Calculated properties

[r²SCAN] Ti2RhCo5 [I4/mmm], neutral Rh vacancy, 32-atom cell: mean radial displacement of the defect's first coordination shell (positive outward) = -0.072 angstrom, maximum host-atom displacement = 0.105 angstrom
[GGA-PBEsol] NbMoCoAl9 [P312], neutral Al vacancy (site 3 of 4), 36-atom cell: mean radial displacement of the defect's first coordination shell (positive outward) = -0.031 angstrom, maximum host-atom displacement = 0.270 angstrom
[r²SCAN] Ca5Ir2Bi [Fmmm], neutral Ir vacancy, 32-atom cell (remark: doubtful: the result may have an error that comes from the set-up or the analysis): mean radial displacement of the defect's first coordination shell (positive outward) = -0.003 angstrom
[GGA-PBEsol] EuMg2H6 [P4/mmm, no. 123], neutral H vacancy defect (14-fold site), 36-atom host supercell: mean radial displacement of the defect's first coordination shell (positive outward) = -0.017 angstrom, maximum host-atom displacement = 0.059 angstrom
[r²SCAN] TaWMo2N4 [C2, no. 5], neutral W on the Mo site (site 2 of 2), 24-atom host supercell: mean radial displacement of the defect's first coordination shell (positive outward) = -0.028 angstrom, maximum host-atom displacement = 0.031 angstrom
[r²SCAN] HfZr5N6 [P-6m2, no. 187], neutral Zr on the Hf site, 48-atom host supercell: mean radial displacement of the defect's first coordination shell (positive outward) = 0.021 angstrom, maximum host-atom displacement = 0.022 angstrom
[r²SCAN] VCo7 [Fm-3m, no. 225], neutral vanadium vacancy defect, 32-atom host supercell (remark: doubtful): mean radial displacement of the defect's first coordination shell (positive outward) = -0.041 angstrom, maximum host-atom displacement = 0.041 angstrom
[GGA-PBEsol] Fe6BGe2 [P-62m], neutral Fe vacancy (13-fold site), 27-atom cell: mean radial displacement of the defect's first coordination shell (positive outward) = -0.030 angstrom, maximum host-atom displacement = 0.116 angstrom
[r²SCAN] ordered GaP0.25As0.75 [P3m1, no. 156], neutral P on the Ga site (site 7 of 8), 48-atom host supercell: mean radial displacement of the defect's first coordination shell (positive outward) = 0.068 angstrom, maximum host-atom displacement = 0.140 angstrom
[r²SCAN] Ir2AuTe4 [Fd-3m], neutral Ir vacancy, 56-atom cell: mean radial displacement of the defect's first coordination shell (positive outward) = -0.026 angstrom, maximum host-atom displacement = 0.118 angstrom
[r²SCAN] InGa6P4As3 [Cm, no. 8], neutral As vacancy defect (site 3 of 3), 42-atom host supercell: mean radial displacement of the defect's first coordination shell (positive outward) = -0.234 angstrom, maximum host-atom displacement = 0.308 angstrom
[r²SCAN] ordered CdSe0.75Te0.25 [Pm, no. 6], neutral Te on the Cd site (site 3 of 4), 32-atom host supercell: mean radial displacement of the defect's first coordination shell (positive outward) = 0.135 angstrom, maximum host-atom displacement = 0.505 angstrom
[r²SCAN] Ba2Pt3PdZn4 [P-4m2], neutral Zn-on-Pt antisite (4-fold site), 30-atom cell: mean radial displacement of the defect's first coordination shell (positive outward) = 0.029 angstrom, maximum host-atom displacement = 0.202 angstrom
[r²SCAN] InGa3N2As2 [Pm, no. 6], neutral As on the N site (next to 3 Ga and 1 In), 32-atom host supercell: mean radial displacement of the defect's first coordination shell (positive outward) = 0.345 angstrom, maximum host-atom displacement = 0.361 angstrom
[r²SCAN] Hf2Pt3Ni3 [P63/mmc, no. 194], neutral Ni vacancy defect, 48-atom host supercell: mean radial displacement of the defect's first coordination shell (positive outward) = 0.011 angstrom, maximum host-atom displacement = 0.111 angstrom
[HSE] silicon carbide (SiC) [Amm2, no. 38], neutral Si on the C site (next to 1 C), 48-atom host supercell (remark: doubtful: a label or description may not fit the structure that was computed): mean radial displacement of the defect's first coordination shell (positive outward) = 0.311 angstrom
[r²SCAN] WCo2Pt [I-4m2, no. 119], neutral W vacancy defect, 36-atom host supercell: mean radial displacement of the defect's first coordination shell (positive outward) = -0.006 angstrom, maximum host-atom displacement = 0.035 angstrom
[r2SCAN+D3(BJ)] Hf4TaSe5Te5 [P3m1, no. 156], neutral Te vacancy defect (site 3 of 5), 45-atom host supercell: mean radial displacement of the defect's first coordination shell (positive outward) = 0.279 angstrom
[GGA-PBEsol] Ti2AgAl3 [R-3m], neutral Ag vacancy, 24-atom cell: mean radial displacement of the defect's first coordination shell (positive outward) = -0.203 angstrom, maximum host-atom displacement = 0.248 angstrom
[r2SCAN+rVV10] GaB3N2P2 [Cm, no. 8], neutral P vacancy defect (next to 2 B), 32-atom host supercell (remark: doubtful: the result may have an error that comes from the set-up or the analysis): mean radial displacement of the defect's first coordination shell (positive outward) = 0.133 angstrom
[r²SCAN] Sr2Pd3InSn4 [P-4m2, no. 115], neutral Pd vacancy defect (8-fold site), 30-atom host supercell: mean radial displacement of the defect's first coordination shell (positive outward) = 0.070 angstrom, maximum host-atom displacement = 0.182 angstrom
[r²SCAN] LaYPS [R3m, no. 160], neutral Y vacancy defect, 52-atom host supercell: mean radial displacement of the defect's first coordination shell (positive outward) = 0.104 angstrom, maximum host-atom displacement = 0.124 angstrom
[r²SCAN] Au3GaAl2 [P21/m, no. 11], neutral Ga on the Al site (8-fold site), 24-atom host supercell: mean radial displacement of the defect's first coordination shell (positive outward) = 0.020 angstrom, maximum host-atom displacement = 0.071 angstrom
[r²SCAN] Sr3PdSn3Bi2 [P31m], neutral Sr vacancy, 27-atom cell: mean radial displacement of the defect's first coordination shell (positive outward) = -0.049 angstrom, maximum host-atom displacement = 0.109 angstrom